First-principles data

r2SCAN+SOC predicts that Nb6CuPb [Pm-3] has an average DOS within approximately ±0.4 eV of the Fermi level of 1.201 states/eV per atom. r2SCAN+rVV10 gives a substitutional Mo impurity at the Zr site (next to 6 Au and 4 Pt) in Zr2PtAu3 [P4mm] (substitution level 1/8) an average DOS within approximately ±0.4 eV of the Fermi level of 0.408 states/eV per atom, a DOS spin polarization near EF of 17.08 %, a net spin magnetic moment per cell of 1.943 μB and a highest spin magnetic moment among all atomic sites of 1.145 μB. r²SCAN gives CoNi3Al4 [Pmmm] an average DOS within approximately ±0.4 eV of the Fermi level of 0.481 states/eV per atom. PBEsol predicts that a neutral Fe vacancy (site 2 of 3) in Fe3Co [P4/nmm] (32-atom cell) has an average DOS within approximately ±0.4 eV of the Fermi level of 0.809 states/eV per atom, a DOS spin polarization near EF of 0.42 %, a net spin magnetic moment per cell of 69.46 μB and a highest spin magnetic moment among all atomic sites of 2.661 μB. vdW-DF3-opt2 predicts that a neutral vacant Sr site in SrRuP [P4/nmm] (calculated in a cell of 24 atoms) has an average DOS within approximately ±0.4 eV of the Fermi level of 0.547 states/eV per atom. HSE12s gives a neutral vacant Mg site (site 3 of 3) in CaMg6Cu6 [C2/m] (calculated in a cell of 26 atoms) an average DOS within approximately ±0.4 eV of the Fermi level of 0.339 states/eV per atom. r²SCAN gives a substitutional Bi impurity at the Mo site (site 3 of 3) in HfMoN2 [P312] (substitution level 1/9) an average DOS within approximately ±0.4 eV of the Fermi level of 0.318 states/eV per atom. PBEsol gives a substitutional vanadium impurity at the Mn site in MnPdTe [R3m] (substitution level 1/8) an average DOS within approximately ±0.4 eV of the Fermi level of 0.401 states/eV per atom, a DOS spin polarization near EF of -53.04 %, a net spin magnetic moment per cell of 1.819 μB and a highest spin magnetic moment among all atomic sites of 4.191 μB. HSEsol gives Ir4Ni5 [I4/mmm] an average DOS within approximately ±0.4 eV of the Fermi level of 0.846 states/eV per atom. r²SCAN predicts that a substitutional Co impurity at the Ru site in RuO2 (ruthenium dioxide) [P42/mnm] (Co doping level: 25%) has an average DOS within approximately ±0.4 eV of the Fermi level of 0.526 states/eV per atom. PBEsol gives La substituting for Sr in SrCuIn3 [I4mm] (1 in 5) an average DOS within approximately ±0.4 eV of the Fermi level of 0.393 states/eV per atom. HSEsol predicts that HfTiGe [I4/mmm] has an average DOS within approximately ±0.4 eV of the Fermi level of 0.683 states/eV per atom.